Simulation summary

With AM05, we obtain for In3Al2GaSb6 (space group P31m) (remark: doubtful: it includes the strain energy of another functional's geometry) an energy relative to the composition-weighted average of InGaSb2 and InAlSb2 in their P3m1 forms of 1.604 meV/atom.